{"formula": "gaseous SiMe", "case": "name: methylsilicon", "xc": "ωB97M-V//ωB97X-D3(BJ)", "EA_adiab [eV]": 0.70}
{"formula": "gaseous Ir(OH)", "case": "name: hydroxoiridium", "xc": "ωB97M-V//ωB97X-D3(BJ)", "remark": "not checked against measurements; a ground state's spin is unsure", "EA_adiab [eV]": 1.16}
{"formula": "gaseous Ir(O2CH)2", "case": "name: bis(formato)iridium", "xc": "PBE0-D3(BJ)//ωB97X-D3(BJ)", "remark": "not checked against measurements; a ground state's spin is unsure", "EA_adiab [eV]": 1.42, "vertical detachment energy (VDE) of the anion [eV]": 1.57}
{"formula": "gaseous MnI(CO)4", "case": "name: tetracarbonyliodomanganese", "xc": "B2GP-PLYP-D3(BJ)//ωB97X-D3(BJ)", "remark": "not checked against measurements; spin-contaminated", "EA_adiab [eV]": 2.20}